DFT results

formula	space group	case	method	result
Mo2ReV	Immm	-	r²SCAN	bulk modulus 284 GPa
Cu2PrSn2	P4/nmm	-	r2SCAN, with independent particles	film's extinction coefficient k at 193 nm 2.31; film's refractive index n at 193 nm 1.13
Fe8Hf3Zn	R3m	-	r2SCAN+DMFT at 600 K with a fixed double counting	resistivity's change with a tenth of the assumed scattering rate 10 %; paramagnet's electronic thermal conductivity at 600 K by DMFT 12.6 W/(m K)
OsTi5 (4 0 -1) surface	C2/m	-	r²SCAN	work function 3.61 eV
BaNi5Sb3	Cmcm	-	r²SCAN	shear modulus 36 GPa; Young's modulus 98 GPa
Sr3Ga3Ge2TaO14	P321	(10-10) surface	r²SCAN	ionization potential 6.27 eV
yavapaiite-type BaGeO8P2	C2/m	-	HSE	electronic permittivity 2.72; lowest optical vibration at Γ 71 cm⁻¹; highest vibration at Γ, with the longitudinal shift 1243 cm⁻¹
CaGePt (1 0 1) surface	Pnma	-	r²SCAN	surface energy 0.79 J/m²